Computed values

Crystal, Symmetry, System, Functional, Work function [eV]
hexagonal MgRuAs(10-10) surface, P-62m, d_slab = 5.8 Å, r2SCAN, 4.17